First-principles data

hexagonal Sr$_{5}$As$_{3}$H (P6$_{3}$/mcm) was studied in r²SCAN+rVV10, where its E(VB) − E(VB−1) equals 1.06 eV. orthorhombic Ca$_{3}$Se$_{2}$S (Immm) was studied in r²SCAN+rVV10, where its n(Se 4p) per atom summed over filled states equals 5.4, its occupied Se 4p band centre relative to the VBM equals -1.50 eV, its n(S 3p) per atom summed over filled states equals 5.4 and its occupied S 3p band centre relative to the VBM equals -1.73 eV. Within r²SCAN+rVV10, trigonal Ba$_{2}$TeI$_{2}$ (P$\bar{3}$m1) is found to have an E(VB) − E(VB−1) of 0.00 eV. Within r²SCAN, orthorhombic YIr$_{2}$AlB (Cmcm) is found to have an electronic density of states at the Fermi level N(E$_{F}$) of 0.40 per eV per atom.